Computed values

We ran r2SCAN meta-GGA on Au₂Ba₂Ca in P4/mbm and found that its average net Bader charge per Ba atom is 1.12 e, its average net Bader charge per Ca atom is 0.83 e and its average net Bader charge per Au atom is -1.54 e.

We ran r2SCAN+U on LiPuBr5 in C2/c and found that its average net Bader charge per Li atom is 0.90 e, its average net Bader charge per Pu atom is 2.12 e and its average net Bader charge per Br atom is -0.60 e.

When ZrCo3 in R-3m is calculated with r2SCAN meta-GGA, the average net Bader charge per Zr atom is 1.51 e and the average net Bader charge per Co atom is -0.50 e.

We ran r2SCAN meta-GGA on Ag₃B₆IO₁₀ in Pnma and found that its average net Bader charge per Ag atom is 0.56 e, its average net Bader charge per B atom is 2.44 e, its average net Bader charge per O atom is -1.61 e and its average net Bader charge per I atom is -0.17 e.

We ran r2SCAN meta-GGA on IrMg₂Si₂ in C2/m and found that its average net Bader charge per Mg atom is 1.61 e, its average net Bader charge per Ir atom is -2.52 e and its average net Bader charge per Si atom is -0.35 e.

When Mn5Co3 in Cmmm is calculated with r2SCAN meta-GGA, the average net Bader charge per Mn atom is 0.29 e and the average net Bader charge per Co atom is -0.49 e.

When AlAs₂Ba in Immm is calculated with r2SCAN+rVV10, the average net Bader charge per Ba atom is 1.34 e, the average net Bader charge per Al atom is 1.94 e and the average net Bader charge per As atom is -1.64 e.

When Au₅La₄Ni₂ in P2/m is calculated with r2SCAN meta-GGA, the average net Bader charge per La atom is 1.55 e, the average net Bader charge per Ni atom is -0.65 e and the average net Bader charge per Au atom is -0.98 e.